Computed values

ordered Mg₀.₅Zn₀.₅I₂ (P2/m), two-dimensional (2D) nanosheet, 1 layer
functional: PBE+D3(BJ)
IP: 6.19 eV

diamond-cubic germanium(110) surface (Fd3̄m), 8.1 Å film, hydrogen-capped
functional: AM05
IP: 4.35 eV

GeBiSbTe₄ (R3m), two-dimensional (2D) nanosheet, 2 layers
functional: rVV10
remark: doubtful
IP: 4.83 eV

ZnTiO2Cl2, sheet
functional: DFT-HSE06
remark: doubtful
IP: 8.44 eV